Q: What does r2SCAN give for ScAuSi (11-20) (P-6m2) (8.4 Å film)?
A: The average nearest-neighbor distance is 2.589 angstrom, the distance between the top and bottom atomic planes of the slab is 6.434 angstrom and the minimum distance between any two atoms is 2.465 angstrom.